Calculated properties

1. aniline adsorbed on bare Si0.5Ge0.5(100), with buckled dimers (p(2×2)), coverage 0.82 per nm², intact: r2SCAN+rVV10 (remark: one random arrangement of the alloy) energy cost of deforming the surface to its adsorbed geometry 0.23 eV, deformation energy of the adsorbate 0.10 eV, interaction energy between the distorted adsorbate and distorted surface -1.93 eV, non-local dispersion part of the adsorption energy -0.33 eV
2. ordered inverse spinel zinc orthostannate (P4_122), point defect Au_{Zn}, on the 4c site with 4 O neighbours at a mean 1.99 Å: r2SCAN (remark: the spin is unsure) local magnetic moment on the Au atom in charge state 0, within its PAW sphere 0.47 μB
3. amorphous Al2O3 with an orthorhombic Hf0.5Zr0.5O2(100) overlayer, O atom (bonded to 2 Hf at 2.03 to 2.17 Å and 1 Zr at 2.12 Å; 5.8 Å into the orthorhombic Hf0.5Zr0.5O2 from the interface) in a stack: HSE06 (remark: one small model of the interface; the alloy is an ordered stand-in) ground-state O partial charge from intrinsic atomic orbitals -0.79 e
4. gas-phase protolysis Ni(CH2CHCH2)Cp + N2H4 → Ni(CH2CHCH2)(NH2NH) + CpH: r2SCAN-D4//ωB97X-D3(BJ) (remark: the same calculation in ωB97M-V missed its lab check on activation energies) Δ‡H at 298 K (singlet PES, referenced to separated reactants) 82.0 kJ mol⁻¹